Relaxed structures from a DFT study of these cases:
- F on N's site with added H near the interface of Si3N4 on the polar faces of GaN
- F on N's site near the interface of Si3N4 on the polar faces of GaN

They can include metastable forms and reference structures, such as a clean host or a free molecule. Learned potentials proposed many of the starting structures, and made any amorphous part.

A periodic cell (FGa75H22N145Si50, charge +1), relaxed in r2SCAN:
293
Lattice="11.4786 0 0 -0.4415 11.4701 0 -0.2932 -0.2245 23.9293" pbc="T T T"
N 10.173 1.246 0.431
N 0.052 6.632 0.538
N 9.194 4.406 0.681
N 1.697 0.44 0.839
N 6.995 1.983 0.805
N 3.844 2.719 0.839
N 0.772 3.576 0.831
N 6.138 4.992 0.765
N 2.184 8.862 0.838
N 10.555 9.644 0.766
N 4.311 11.097 0.786
N 3.075 5.785 0.891
N 8.342 7.336 0.88
N 5.278 8.09 0.871
N 7.442 10.465 0.967
Ga 8.747 2.506 1.237
Ga 0.413 1.69 1.344
Ga 10.161 7.845 1.322
Ga 9.261 10.995 1.296
Ga 6.528 0.294 1.446
Ga 3.381 0.909 1.45
Ga 5.692 3.185 1.403
Ga 10.958 4.881 1.409
Ga 7.858 5.56 1.45
Ga 4.773 6.272 1.404
Ga 1.794 7.035 1.364
Ga 7.06 8.65 1.397
Ga 0.853 10.191 1.374
Ga 2.588 4.087 1.458
Ga 3.932 9.347 1.488
N 0.365 1.749 3.325
N 8.799 2.512 3.264
N 10.97 4.837 3.333
N 10.139 7.853 3.286
N 7.103 8.649 3.303
N 9.249 10.958 3.274
N 6.534 0.203 3.4
N 3.481 0.948 3.408
N 5.653 3.273 3.372
N 2.575 4.006 3.403
N 7.878 5.557 3.374
N 4.834 6.349 3.413
N 1.708 7.095 3.358
N 3.942 9.354 3.436
N 0.832 10.129 3.351
Ga 7.017 2.005 3.947
Ga 5.355 8.124 3.89
Ga 7.488 10.447 3.95
Ga 1.682 0.457 3.978
Ga 10.101 1.252 3.978
Ga 3.901 2.738 4.022
Ga 0.802 3.513 3.985
Ga 9.214 4.272 3.974
Ga 6.111 5.037 4.013
Ga 3.027 5.808 3.978
Ga -0.041 6.602 4.008
Ga 8.384 7.347 3.96
Ga 2.124 8.863 4.021
Ga 10.541 9.655 3.952
Ga 4.35 11.162 4.05
H 5.999 8.345 5.43
N 10.083 1.239 5.944
N 6.995 1.978 5.923
N 0.764 3.491 5.942
N 9.191 4.277 5.927
N 2.94 5.724 5.944
N 8.393 7.328 5.915
N 10.485 9.654 5.916
N 7.479 10.466 5.916
N 1.671 0.462 5.96
N 3.891 2.741 5.978
N 6.099 5.036 5.963
N -0.067 6.571 5.955
N 2.018 8.894 5.968
N 4.329 11.146 6
F 4.428 7.859 6.391
Ga 7.176 8.68 6.527
Ga 6.555 0.201 6.6
Ga 3.419 0.986 6.629
Ga 0.354 1.729 6.627
Ga 8.75 2.496 6.583
Ga 5.671 3.209 6.598
Ga 2.505 3.963 6.607
Ga 10.957 4.784 6.588
Ga 7.878 5.562 6.563
Ga 1.695 7.074 6.602
Ga 10.129 7.873 6.593
Ga 0.724 10.175 6.623
Ga 9.217 10.945 6.603
Ga 4.646 5.994 6.718
Ga 3.619 9.549 6.734
N 6.951 8.614 8.441
N 8.739 2.493 8.534
N 5.649 3.225 8.545
N 10.975 4.785 8.538
N 7.858 5.56 8.494
N 1.701 7.085 8.541
N 10.086 7.903 8.54
N 6.523 0.188 8.555
N 3.422 0.965 8.58
N 0.364 1.72 8.597
N 2.548 4.002 8.564
N 4.76 6.235 8.595
N 3.84 9.385 8.602
N 0.782 10.149 8.593
N 9.185 10.904 8.561
Ga 9.19 4.296 9.13
Ga -0.079 6.594 9.142
Ga 8.31 7.347 9.108
Ga 5.192 8.069 9.108
Ga 10.062 1.222 9.202
Ga 6.981 1.971 9.196
Ga 3.876 2.746 9.234
Ga 6.13 4.989 9.195
Ga 2.963 5.778 9.24
Ga 7.414 10.39 9.179
Ga 4.3 11.164 9.219
Ga 1.68 0.44 9.297
Ga 0.804 3.502 9.257
Ga 2.079 8.854 9.263
Ga 10.514 9.679 9.294
N 9.181 4.338 11.049
N 8.32 7.376 11.017
N 5.224 8.04 11.046
N 10.041 1.236 11.136
N 6.13 4.972 11.128
N -0.078 6.63 11.056
N 7.405 10.383 11.141
N 4.258 11.096 11.136
N 6.977 1.954 11.157
N 3.879 2.75 11.181
N 0.808 3.519 11.247
N 2.98 5.793 11.165
N 2.12 8.826 11.198
N 1.695 0.421 11.269
N 10.531 9.739 11.316
Ga 6.462 0.151 11.728
Ga 8.757 2.562 11.703
Ga 10.943 4.863 11.661
Ga 7.859 5.62 11.724
Ga 4.78 6.246 11.708
Ga 10.071 7.893 11.73
Ga 6.974 8.579 11.698
Ga 5.651 3.204 11.795
Ga 1.651 7.043 11.835
Ga 3.915 9.275 11.753
Ga 3.462 0.96 11.889
Ga 0.328 1.702 11.863
Ga 2.585 4.04 11.943
Ga 9.103 10.994 11.875
Ga 0.906 10.101 12.03
H 0.185 1.504 13.397
H 3.703 1.108 13.459
N 6.098 -0.003 13.557
N 8.936 2.948 13.55
N 10.783 5.196 13.587
N 8.073 5.773 13.632
N 5.003 6.098 13.6
N 9.986 7.816 13.624
N 6.972 8.276 13.583
N 1.391 7.12 13.747
N 4.051 8.675 13.736
N 2.947 4.268 13.805
N 9.022 -0.017 13.926
N 5.575 3.124 13.872
H -0.024 4.532 14.008
N 1.558 9.809 13.958
H 6.548 3.378 14.088
Si 9.141 4.569 14.086
Si 8.391 7.418 14.149
H 4.256 9.613 14.119
Si 5.487 7.605 14.196
Si -0.23 6.833 14.268
Si 4.551 4.644 14.362
H 0.445 2.655 14.455
Si 2.375 8.33 14.485
H 9.323 10.957 14.476
Si 5.609 1.326 14.597
Si 6.959 11.164 14.622
Si 8.836 1.709 14.712
N 0.547 3.398 15.15
N 7.263 1.364 15.287
Si 2.171 3.898 15.274
Si 0.892 10.596 15.254
N 1.521 0.803 15.505
N 10.667 10.641 15.674
N 9.197 4.322 15.751
N 4.658 0.454 15.909
N 10.096 1.831 15.906
N 3.367 2.732 15.853
N 5.689 7.642 15.904
N 8.464 7.853 15.853
N 6.588 10.164 15.928
N -0.393 6.784 16.014
N 4.71 4.827 16.089
Si 10.61 3.456 16.175
N 2.802 8.037 16.169
Si -0.103 0.8 16.281
Si 3.02 1.17 16.283
H 9.036 5.109 16.366
N 1.953 5.249 16.398
Si 7.035 8.579 16.444
Si 9.801 7.58 16.897
Si 4.372 7.921 16.902
N 1.287 10.023 16.893
Si 5.271 10.856 16.923
Si 4.54 3.335 16.985
H 6.431 2.06 17.072
Si 3.447 5.387 17.205
Si 0.5 5.748 17.152
Si -0.367 10.192 17.296
N 4.247 9.57 17.531
N 11.073 4.204 17.613
Si 2.509 9.164 17.603
N 5.7 2.357 17.724
H 6.809 6.036 17.84
N 2.595 1.343 17.931
N 10.3 8.91 17.937
N -0.144 0.311 18.002
N 9.396 6.428 18.086
N 4.064 6.692 18.102
N 6.856 0.112 18.172
N 3.498 3.995 18.201
N 7.086 8.757 18.154
H 2.048 0.602 18.344
H 8.745 2.133 18.649
N 0.608 6.744 18.585
Si 7.928 5.983 18.795
Si 2.673 2.724 18.937
Si 7.376 10.352 18.879
N 9.644 2.198 19.121
Si 10.065 3.879 19.053
Si 5.92 1.266 19.153
N 8.358 4.419 19.338
N 2.111 8.846 19.337
Si 10.364 0.678 19.416
Si 10.57 6.505 19.367
N 8.982 10.664 19.502
Si 10.114 9.29 19.642
Si 6.504 8.116 19.719
Si 4.279 6.27 19.825
Si 1.609 7.264 19.939
N 4.981 -0.071 19.955
N 1.298 3.021 19.963
N 3.811 2.297 20.129
N 10.933 4.972 20.076
N 5.432 4.896 20.172
N 7.503 6.854 20.249
N 2.568 5.854 20.27
N 9.908 7.764 20.314
N 4.896 7.916 20.275
N 6.641 9.746 20.316
N 6.403 2.466 20.374
Si 7.119 4.031 20.436
N 2.147 0.313 20.513
Si 1.131 4.649 20.606
N -0.026 9.884 20.598
Si 1.72 10.058 20.586
Si 3.779 0.735 20.798
Si 4.899 3.362 20.757
Si 4.784 9.729 20.803
N 10.993 0.932 21.133
Si 1.134 1.593 21.052
H -0.386 10.698 21.113
Si 8.703 7.37 21.462
H 0.17 8.232 21.52
N 0.714 7.369 21.562
N 3.142 9.87 21.682
Si 7.268 10.085 21.909
N 8.369 0.283 22.134
N 7.37 4.3 22.176
N 0.787 4.829 22.319
N 8.219 8.744 22.317
H 7.557 0.841 22.424
N 4.523 3.636 22.418
N 9.558 6.026 22.362
N 5.536 10.141 22.406
N 4.083 0.935 22.477
Si 9.809 1.262 22.484
N 1.68 2.297 22.538
N 10.128 3.037 22.513
H 5.5 6.124 22.565
Si -0.15 6.237 22.639
Si 8.979 4.397 22.829
Si 5.793 4.725 22.937
Si 3.433 2.404 23.043
Si 0.388 3.353 23.035
Si 4.057 10.823 22.956
H 1.954 8.635 23.744
H 10.192 9.406 23.673
H 8.037 7.193 23.792
H 4.963 7.903 23.778
H 6.983 10.283 23.904

A periodic cell (FGa75H22N145Si50, charge +1), relaxed in r2SCAN:
293
Lattice="11.4786 0 0 -0.4415 11.4701 0 -0.2932 -0.2245 23.9293" pbc="T T T"
H 7.238 10.318 0.015
N 10.149 1.23 0.438
N 0.016 6.626 0.546
N 9.172 4.402 0.68
N 6.13 4.966 0.737
N 1.672 0.427 0.834
N 6.988 1.962 0.791
N 3.828 2.713 0.825
N 0.744 3.559 0.829
N 3.016 5.764 0.824
N 2.143 8.851 0.811
N 10.526 9.63 0.781
N 4.294 11.099 0.768
N 8.296 7.351 0.923
N 5.251 8.074 0.884
N 7.411 10.407 1.006
Ga 8.733 2.498 1.237
Ga 0.389 1.675 1.345
Ga 4.727 6.219 1.318
Ga 10.125 7.836 1.345
Ga 9.228 10.976 1.304
Ga 6.519 0.274 1.434
Ga 3.358 0.905 1.435
Ga 5.68 3.162 1.385
Ga 2.56 4.073 1.441
Ga 10.937 4.872 1.41
Ga 7.835 5.555 1.446
Ga 1.766 7.025 1.352
Ga 3.886 9.352 1.438
Ga 0.826 10.181 1.378
Ga 7.003 8.62 1.525
N 0.345 1.734 3.325
N 8.789 2.509 3.263
N 10.954 4.835 3.335
N 4.785 6.246 3.288
N 1.685 7.089 3.35
N 10.084 7.849 3.316
N 9.215 10.936 3.287
N 6.528 0.194 3.392
N 3.461 0.943 3.389
N 5.641 3.244 3.352
N 2.548 3.985 3.386
N 7.858 5.555 3.375
N 3.894 9.37 3.379
N 0.811 10.116 3.359
N 6.974 8.613 3.465
Ga 5.19 8.029 3.751
Ga 7.009 1.996 3.943
Ga 1.671 0.45 3.978
Ga 10.083 1.241 3.981
Ga 3.885 2.729 4.01
Ga 0.781 3.501 3.983
Ga 9.199 4.272 3.976
Ga 6.091 5.009 3.982
Ga 2.995 5.778 3.956
Ga -0.067 6.603 4.01
Ga 8.331 7.336 4.018
Ga 2.116 8.858 4.018
Ga 10.524 9.649 3.972
Ga 7.457 10.444 3.998
Ga 4.339 11.17 4.032
F 4.727 7.598 5.571
N 10.098 1.257 5.945
N 7.014 1.994 5.917
N 0.765 3.501 5.94
N 9.191 4.306 5.93
N 6.106 5.007 5.935
N 2.93 5.729 5.933
N 10.538 9.654 5.936
N 7.528 10.502 5.941
N 1.68 0.46 5.956
N 3.886 2.757 5.967
N -0.083 6.599 5.959
N 8.285 7.386 5.967
N 2.171 8.883 5.976
N 4.337 11.229 5.975
Ga 6.575 0.226 6.595
Ga 3.425 0.997 6.62
Ga 0.369 1.734 6.626
Ga 8.762 2.513 6.583
Ga 5.673 3.205 6.585
Ga 2.507 3.972 6.605
Ga 10.961 4.799 6.59
Ga 7.859 5.574 6.573
Ga 4.662 5.999 6.646
Ga 1.704 7.088 6.596
Ga 10.096 7.892 6.608
H 5.541 9.084 6.558
Ga 0.812 10.155 6.625
Ga 9.266 10.961 6.616
Ga 7.134 8.776 6.675
Ga 3.855 9.517 6.678
N 8.758 2.504 8.535
N 5.662 3.244 8.535
N 10.989 4.795 8.54
N 7.875 5.574 8.503
N 4.785 6.3 8.518
N 1.717 7.094 8.533
N 6.551 0.197 8.556
N 3.445 0.972 8.573
N 0.39 1.733 8.597
N 2.571 4.019 8.56
N 10.113 7.911 8.553
N 7.042 8.639 8.585
N 3.882 9.367 8.579
N 0.819 10.151 8.592
N 9.226 10.923 8.574
Ga 9.204 4.304 9.133
Ga -0.055 6.602 9.144
Ga 5.251 8.1 9.135
Ga 10.089 1.24 9.208
Ga 6.994 1.987 9.193
Ga 3.893 2.754 9.227
Ga 6.137 5.016 9.171
Ga 2.994 5.803 9.214
Ga 8.357 7.347 9.156
Ga 2.121 8.859 9.244
Ga 7.461 10.428 9.227
Ga 4.324 11.164 9.2
Ga 1.706 0.447 9.291
Ga 0.825 3.517 9.255
Ga 10.548 9.688 9.299
N 10.062 1.247 11.142
N 9.196 4.344 11.053
N 6.139 4.988 11.109
N 3.007 5.804 11.145
N -0.057 6.637 11.059
N 8.353 7.374 11.057
N 5.248 8.046 11.065
N 4.279 11.098 11.123
N 6.992 1.967 11.155
N 3.895 2.758 11.174
N 0.826 3.53 11.244
N 2.146 8.833 11.188
N 7.433 10.405 11.178
N 1.715 0.429 11.264
N 10.555 9.747 11.325
Ga 6.476 0.165 11.732
Ga 8.774 2.569 11.706
Ga 10.958 4.871 11.663
Ga 7.871 5.622 11.732
Ga 4.797 6.255 11.713
Ga 10.099 7.901 11.748
Ga 7.001 8.59 11.709
Ga 5.665 3.218 11.786
Ga 1.674 7.051 11.828
Ga 3.935 9.283 11.757
Ga 3.482 0.966 11.878
Ga 0.351 1.713 11.861
Ga 2.603 4.052 11.933
Ga 9.132 11.008 11.895
Ga 0.931 10.107 12.024
H 3.719 1.109 13.449
H 0.211 1.512 13.395
N 6.103 0.003 13.557
N 8.945 2.95 13.554
N 10.793 5.199 13.59
N 8.079 5.773 13.642
N 5.014 6.101 13.601
N 10 7.819 13.638
N 6.984 8.28 13.593
N 1.403 7.122 13.743
N 4.061 8.68 13.741
N 2.954 4.275 13.799
N 9.031 -0.011 13.938
N 5.583 3.132 13.868
H -0.016 4.532 14.009
N 1.567 9.81 13.959
H 6.555 3.385 14.087
Si 9.15 4.571 14.091
H 4.265 9.616 14.127
Si 8.401 7.418 14.155
Si 5.497 7.608 14.198
Si -0.217 6.834 14.274
Si 4.558 4.648 14.36
H 0.45 2.652 14.455
Si 2.385 8.332 14.484
H 9.329 10.963 14.494
Si 5.612 1.331 14.595
Si 6.964 11.169 14.624
Si 8.841 1.713 14.717
N 0.552 3.397 15.149
N 7.265 1.369 15.29
Si 2.176 3.901 15.268
Si 0.893 10.592 15.253
N 1.52 0.799 15.503
N 10.668 10.637 15.677
N 3.37 2.732 15.844
N 9.206 4.321 15.755
N 4.658 0.453 15.906
N 10.102 1.831 15.911
N 5.693 7.642 15.907
N 8.469 7.854 15.858
N 6.589 10.165 15.927
N -0.387 6.783 16.019
N 4.711 4.828 16.088
Si 10.618 3.454 16.177
N 2.805 8.036 16.169
Si -0.101 0.797 16.284
Si 3.02 1.171 16.277
H 9.045 5.109 16.37
N 1.953 5.251 16.395
Si 7.038 8.58 16.445
Si 9.804 7.578 16.901
Si 4.375 7.92 16.903
N 1.287 10.019 16.894
Si 5.27 10.855 16.92
Si 4.538 3.335 16.982
H 6.429 2.06 17.069
Si 3.447 5.388 17.201
Si 0.502 5.745 17.156
Si -0.365 10.188 17.299
N 4.247 9.569 17.532
N 11.078 4.202 17.616
Si 2.51 9.161 17.604
N 5.695 2.354 17.72
H 6.807 6.038 17.835
N 2.586 1.346 17.923
N 10.302 8.907 17.943
N -0.145 0.306 18.004
N 9.395 6.426 18.088
N 4.062 6.691 18.102
N 6.855 0.11 18.172
N 3.493 3.995 18.196
N 7.085 8.757 18.155
H 2.038 0.605 18.334
H 8.746 2.128 18.636
N 0.603 6.739 18.593
Si 7.923 5.981 18.791
Si 2.663 2.725 18.93
Si 7.371 10.35 18.881
Si 5.914 1.262 19.147
N 9.64 2.195 19.118
Si 10.06 3.876 19.05
N 8.352 4.414 19.327
N 2.105 8.842 19.337
Si 10.358 0.674 19.416
Si 10.562 6.503 19.373
N 8.977 10.661 19.505
Si 10.109 9.287 19.646
Si 6.499 8.114 19.718
Si 4.273 6.267 19.824
N 4.974 -0.077 19.949
Si 1.604 7.26 19.944
N 1.291 3.02 19.962
N 3.804 2.292 20.115
N 10.921 4.969 20.078
N 5.428 4.892 20.165
N 7.495 6.849 20.247
N 2.563 5.851 20.276
N 9.896 7.762 20.321
N 4.892 7.913 20.275
N 6.636 9.743 20.317
N 6.395 2.46 20.366
Si 7.114 4.022 20.423
N 2.137 0.311 20.504
Si 1.12 4.646 20.61
N -0.031 9.879 20.603
Si 1.713 10.056 20.582
Si 4.891 3.357 20.744
Si 3.77 0.733 20.785
Si 4.777 9.724 20.8
Si 1.124 1.59 21.048
N 10.983 0.928 21.133
H -0.391 10.692 21.118
Si 8.688 7.363 21.468
H 0.161 8.228 21.525
N 0.701 7.363 21.569
N 3.133 9.868 21.677
Si 7.256 10.083 21.913
N 8.357 0.275 22.143
N 7.364 4.288 22.162
N 0.765 4.823 22.321
N 8.196 8.733 22.329
N 4.511 3.631 22.403
N 9.539 6.02 22.365
N 5.526 10.137 22.407
H 7.553 0.82 22.476
N 4.072 0.936 22.463
Si 9.796 1.252 22.486
N 1.666 2.293 22.534
N 10.111 3.026 22.515
H 5.497 6.115 22.557
Si -0.171 6.231 22.643
Si 8.964 4.389 22.827
Si 5.79 4.711 22.914
Si 4.046 10.827 22.943
Si 3.42 2.403 23.03
Si 0.369 3.344 23.033
H 1.892 8.62 23.717
H 10.162 9.385 23.688
H 7.958 7.283 23.84
H 5.012 7.927 23.794

A periodic cell (FGa75H22N145Si50, charge +3), relaxed in r2SCAN:
293
Lattice="11.4786 0 0 -0.4415 11.4701 0 -0.2932 -0.2245 23.9293" pbc="T T T"
H 7.243 10.317 0.042
N 10.163 1.244 0.431
N 0.025 6.628 0.545
N 9.184 4.405 0.677
N 6.129 4.986 0.744
N 1.683 0.431 0.846
N 6.995 1.988 0.801
N 3.831 2.717 0.828
N 0.754 3.568 0.824
N 2.157 8.856 0.813
N 10.533 9.633 0.768
N 4.302 11.101 0.778
N 3.038 5.773 0.865
N 5.269 8.084 0.936
N 8.295 7.361 0.951
N 7.421 10.428 1.035
Ga 8.75 2.506 1.208
Ga 0.406 1.69 1.323
Ga 4.743 6.228 1.338
Ga 1.768 7.029 1.336
Ga 10.141 7.833 1.32
Ga 9.252 10.997 1.251
Ga 6.511 0.3 1.39
Ga 3.369 0.912 1.428
Ga 5.674 3.182 1.364
Ga 2.565 4.073 1.434
Ga 10.948 4.876 1.397
Ga 7.843 5.544 1.429
Ga 3.891 9.361 1.443
Ga 0.832 10.184 1.357
Ga 7.021 8.648 1.521
N 0.385 1.751 3.316
N 8.8 2.49 3.258
N 5.63 3.269 3.345
N 10.964 4.83 3.33
N 1.689 7.088 3.341
N 10.1 7.842 3.302
N 0.805 10.12 3.347
N 9.28 10.972 3.262
N 6.509 0.239 3.374
N 3.477 0.939 3.394
N 2.558 3.984 3.389
N 7.87 5.498 3.363
N 4.769 6.238 3.367
N 3.889 9.368 3.408
N 6.935 8.415 3.481
Ga 5.094 7.994 3.8
Ga 6.998 2.065 3.929
Ga 1.684 0.448 3.967
Ga 10.151 1.294 3.977
Ga 3.888 2.729 4.009
Ga 0.8 3.512 3.983
Ga 9.224 4.242 3.97
Ga 6.103 5.006 4
Ga 2.975 5.768 3.951
Ga -0.05 6.589 4.002
Ga 8.414 7.216 4
Ga 2.083 8.855 4
Ga 10.535 9.633 3.967
Ga 7.583 10.857 4.021
Ga 4.337 11.169 4.042
H 7.024 9.067 4.257
N 1.686 0.451 5.949
N 10.095 1.227 5.939
N 7.013 1.975 5.908
N 0.798 3.505 5.94
N 9.21 4.273 5.923
N 6.124 5.023 5.944
N 3.007 5.8 5.927
N 8.354 7.326 5.936
F 5.236 8.104 5.921
N 10.516 9.638 5.926
N 7.457 10.428 5.903
N 3.902 2.749 5.964
N -0.058 6.572 5.95
N 2.116 8.863 5.953
N 4.35 11.162 5.983
Ga 6.548 0.225 6.628
Ga 3.423 0.997 6.629
Ga 0.383 1.733 6.634
Ga 8.766 2.494 6.594
Ga 5.678 3.203 6.601
Ga 2.544 3.991 6.61
Ga 10.976 4.778 6.599
Ga 7.891 5.53 6.587
Ga 1.702 7.073 6.614
Ga 10.147 7.862 6.615
Ga 0.776 10.163 6.631
Ga 9.265 10.939 6.633
Ga 4.713 6.029 6.682
Ga 7.266 8.688 6.66
Ga 3.701 9.546 6.697
N 8.758 2.491 8.532
N 5.667 3.234 8.536
N 10.993 4.785 8.538
N 7.879 5.56 8.503
N 4.789 6.283 8.54
N 1.717 7.084 8.537
N 10.107 7.901 8.546
N 6.997 8.63 8.505
N 3.892 9.353 8.546
N 6.549 0.191 8.558
N 3.447 0.96 8.569
N 0.389 1.722 8.591
N 2.578 4.014 8.554
N 0.815 10.139 8.585
N 9.211 10.903 8.565
Ga 9.213 4.291 9.148
Ga 5.23 8.077 9.148
Ga 10.088 1.229 9.217
Ga 6.998 1.983 9.212
Ga 3.896 2.746 9.24
Ga 6.146 4.997 9.196
Ga 2.989 5.789 9.235
Ga -0.058 6.588 9.16
Ga 8.351 7.33 9.154
Ga 7.449 10.419 9.232
Ga 4.322 11.157 9.215
Ga 1.703 0.437 9.301
Ga 0.83 3.507 9.264
Ga 2.112 8.846 9.261
Ga 10.546 9.677 9.317
N 8.342 7.374 11.042
N 10.06 1.236 11.14
N 9.198 4.338 11.055
N 6.141 4.977 11.118
N -0.059 6.629 11.063
N 5.247 8.042 11.059
N 4.279 11.086 11.123
N 6.992 1.958 11.158
N 3.897 2.748 11.176
N 0.828 3.521 11.243
N 3.006 5.796 11.153
N 2.149 8.826 11.187
N 7.428 10.392 11.166
N 1.711 0.417 11.256
N 10.552 9.739 11.321
Ga 6.475 0.159 11.743
Ga 8.776 2.562 11.717
Ga 10.961 4.861 11.678
Ga 7.872 5.617 11.742
Ga 4.797 6.247 11.726
Ga 6.997 8.583 11.722
Ga 5.664 3.206 11.807
Ga 1.673 7.043 11.841
Ga 10.095 7.893 11.753
Ga 3.935 9.276 11.779
Ga 3.474 0.956 11.888
Ga 0.351 1.702 11.867
Ga 2.604 4.041 11.949
Ga 9.128 11 11.912
Ga 0.931 10.099 12.039
H 3.678 1.087 13.449
H 0.214 1.495 13.397
N 6.108 0.004 13.563
N 8.949 2.947 13.556
N 10.797 5.194 13.595
N 8.085 5.771 13.642
N 5.02 6.098 13.605
N 10.001 7.816 13.637
N 6.986 8.276 13.594
N 1.405 7.119 13.746
N 4.066 8.678 13.742
N 2.959 4.273 13.805
N 9.039 -0.021 13.932
N 5.589 3.125 13.873
H -0.013 4.528 14.023
N 1.569 9.808 13.954
H 6.561 3.381 14.092
Si 9.153 4.568 14.099
H 4.268 9.612 14.136
Si 8.405 7.417 14.163
Si 5.501 7.604 14.209
Si -0.215 6.83 14.281
Si 4.563 4.645 14.371
H 0.458 2.649 14.467
Si 2.387 8.329 14.492
H 9.338 10.956 14.494
Si 5.632 1.33 14.616
Si 6.972 11.161 14.629
Si 8.852 1.71 14.722
N 0.557 3.399 15.154
N 7.28 1.361 15.296
Si 2.181 3.9 15.278
Si 0.899 10.594 15.252
N 1.53 0.801 15.503
N 10.674 10.639 15.672
N 9.207 4.317 15.76
N 4.669 0.456 15.91
N 10.111 1.83 15.911
N 3.38 2.734 15.851
N 5.698 7.64 15.913
N 8.472 7.853 15.862
N 6.595 10.161 15.932
N -0.383 6.782 16.022
N 4.72 4.828 16.095
Si 10.623 3.454 16.184
N 2.812 8.036 16.171
Si -0.092 0.797 16.284
Si 3.028 1.172 16.281
H 9.039 5.102 16.377
N 1.96 5.251 16.402
Si 7.043 8.578 16.453
Si 9.808 7.577 16.905
Si 4.38 7.921 16.909
N 1.292 10.018 16.89
Si 5.277 10.854 16.927
Si 4.548 3.335 16.991
H 6.442 2.064 17.084
Si 3.454 5.388 17.208
Si 0.507 5.745 17.161
Si -0.361 10.186 17.295
N 4.252 9.57 17.536
N 11.082 4.204 17.623
Si 2.515 9.165 17.605
N 5.705 2.355 17.732
H 6.805 6.041 17.849
N 2.597 1.343 17.929
N 10.307 8.907 17.944
N -0.138 0.304 18.002
N 9.397 6.428 18.094
N 4.068 6.692 18.108
N 6.861 0.107 18.178
N 3.504 3.997 18.206
N 7.089 8.755 18.163
H 2.043 0.604 18.335
H 8.754 2.132 18.628
N 0.606 6.741 18.598
Si 7.927 5.984 18.799
Si 2.67 2.725 18.932
Si 7.378 10.348 18.887
N 9.642 2.197 19.121
Si 10.065 3.879 19.056
Si 5.926 1.26 19.155
N 8.356 4.417 19.337
N 2.112 8.846 19.341
Si 10.362 0.675 19.405
Si 10.564 6.507 19.377
N 8.983 10.662 19.51
Si 10.116 9.29 19.646
Si 6.502 8.112 19.722
Si 4.276 6.271 19.828
Si 1.61 7.264 19.941
N 4.985 -0.078 19.965
N 1.295 3.022 19.963
N 3.801 2.297 20.132
N 10.925 4.973 20.087
N 5.432 4.896 20.185
N 2.566 5.854 20.279
N 7.498 6.851 20.259
N 9.899 7.767 20.329
N 4.895 7.915 20.283
N 6.643 9.741 20.327
N 6.399 2.46 20.38
Si 7.114 4.025 20.426
N 2.145 0.31 20.511
Si 1.129 4.652 20.603
N -0.026 9.88 20.609
Si 1.716 10.056 20.584
Si 3.776 0.735 20.789
Si 4.894 3.358 20.75
Si 4.783 9.719 20.804
Si 1.132 1.592 21.042
N 10.989 0.933 21.128
H -0.387 10.694 21.121
Si 8.689 7.37 21.473
H 0.167 8.236 21.526
N 0.708 7.371 21.573
N 3.138 9.863 21.689
Si 7.261 10.081 21.919
N 8.364 0.275 22.149
N 7.363 4.298 22.171
N 0.779 4.83 22.323
H 7.548 0.842 22.404
N 4.514 3.636 22.415
N 9.543 6.028 22.377
N 8.196 8.731 22.36
N 5.535 10.132 22.428
N 4.076 0.935 22.475
Si 9.803 1.262 22.455
N 1.668 2.292 22.538
N 10.115 3.033 22.514
H 5.49 6.139 22.57
Si -0.164 6.236 22.626
Si 8.969 4.397 22.816
Si 5.787 4.729 22.902
Si 4.047 10.822 22.936
Si 3.42 2.405 23.023
Si 0.376 3.351 23.022
H 1.916 8.628 23.717
H 10.168 9.379 23.674
H 5.029 7.926 23.842
H 7.951 7.302 23.864
